* OH-terminated SiO₂(101) (α-cristobalite, single silanols, 4.9 OH nm⁻²), etch step (*O)SnF3 + HF(g) + H2O(g) → *OH + H2O(g) + SnF4(g) (HF breaking the last Sn-O back bond, with H2O as the proton's relay; once the site has reacted with 2 HF; Sn in place of the reacting Si atom; the site also has a dative bond to *OH), supercell cross-section 1.63 nm²: RPBE//r2SCAN+rVV10 (remark: r2SCAN+rVV10 missed its lab check on barriers; a barrierless path may exist; a higher saddle may lie on the way; the saddle covers only a later part of the step) transition-state energy (relative to the separated reactants) 0.19 eV